Computed values

Q: What does MEAM (force field) give for the (100) surface of PtCu3 (I4/mmm) (9.3 Å film)?
A: The E_surf is 1.67 J m-2.